DFT results

Ca5Mg (space group #65) by r2SCAN → reflectivity (450 nm) 67 %, reflectivity (550 nm) 76 %, reflectivity (633 nm) 78 %, reflectivity (650 nm) 78 %
Ta4VSi3 (space group #140) by r2SCAN (remark: metallic, and in good metals electrons carry most of the heat) → ratio of bulk to shear moduli (K/G) 1.79, longitudinal speed of sound 5.77 km/s, transverse speed of sound 3.27 km/s, mean acoustic wave velocity 3.63 km/s, ΘD 437 K, theoretical minimum κL 1.1 W m⁻¹ K⁻¹
IrSe2F (space group #156) by HSE06 → calculated Eg^dir 2.45 eV, calculated band gap with SOC 1.62 eV, calculated min. direct gap (incl. SOC) 2.20 eV
CrF3 (space group #127) by r²SCAN+U → splitting between the top valence band and the next same-spin band 0.00 eV
Tl3CeBr6 (space group #14) by r²SCAN+U → occupation n_6s per Tl atom 2.0, band center ε_6s − E_VBM of occupied Tl states -4.19 eV, occupation n_6p per Tl atom 0.7, occupation n_5d per Ce atom 1.6, occupation n_4f per Ce atom 1.2, band center ε_4f − E_VBM of occupied Ce states -0.12 eV
YRhO3 (space group Cmcm) by r2SCAN → r2SCAN band gap before spin-orbit correction 1.36 eV
ErVB4 (space group Pbam) by r2SCAN → average atomic basin volume of erbium from Bader analysis 12.9 Å³, average atomic basin volume of vanadium from Bader analysis 9.0 Å³, average atomic basin volume of boron from Bader analysis 9.2 Å³
Rb2Ga2Se3 (space group C2/m) by r²SCAN+rVV10 → average electron effective mass 0.30 m0
BaLuCuTe2Se (space group Cmcm) by r²SCAN+rVV10 → size of the Lu NMR quadrupolar coupling CQ 146 MHz, highest zero-field quadrupole resonance frequency of the Lu nuclei 31.3 MHz, zz component of the Cu electric-field-gradient tensor in its principal axis system 0.29 ×10²¹ V/m², Cu quadrupolar asymmetry parameter ηQ 0.17, size of the Cu NMR quadrupolar coupling CQ 1.52 MHz, highest zero-field quadrupole resonance frequency of the Cu nuclei 0.764 MHz
Np2N2Se (space group #164) by r2SCAN → magnetization M 0.0 μB per atom
NaLi2PuCl6 (space group #146) by r2SCAN → m(Pu) 4.71 μ_B
LaBiSe3 (space group #11) by r²SCAN shifted to the HSE06 gap+SOC → long-wavelength index of refraction 3.56, clamped-ion dielectric permittivity ε(∞) 12.7, refractive index n (λ = 589 nm) 4.12, long-wavelength birefringence 0.274, birefringence at a wavelength of 589 nm 0.337, direct absorption onset at α = 1 μm⁻¹ 0.86 eV
Hf2ZnGa3 (space group Cmmm) by r2SCAN → volume per atom 17 Å³ per atom
Sc2Pd8As (space group #123) by r2SCAN → ΔHf -0.8 eV/atom
Tl3PmAc2Se6 (space group #12) by r²SCAN+rVV10 → conduction-band density-of-states effective mass 1.9 m0, CB effective density of states at 300 K 6.5e+19 per cm³, spacing of the two lowest CBs 0.07 eV, hole effective mass mh* 0.34 m0, hole DOS effective mass 0.34 m0, effective valence band density of states (300 K) 4.9e+18 per cm³
Ca3NpPu2N6 (space group #12) by HSE06 → calculated Eg^dir 0.97 eV